HfGe3Si2N8 (Pm, monoclinic); MACE-MPA-0 (machine-learned potential); mean atomic volume: 13 A^3/atom